Simulation summary

- Sr2PaP3 in Immm, No. 71: r2SCAN+rVV10 volume 26.4 Å^3/atom
- AlZr4Se8 in F-43m, No. 216: r2SCAN+rVV10 D_calc 5.41 g/cm^3, energy relative to competing phases 27 meV atom⁻¹, atomization energy per atom 5.23 eV per atom, Fermi-level density of states 0.36 per eV per atom
- (21-31) PaNb3O6 surface in R-3, No. 148: r²SCAN specific surface energy 1.12 J/m^2
- paracelsian (barium aluminum silicate): HSE06 calculated bandgap energy 6.70 eV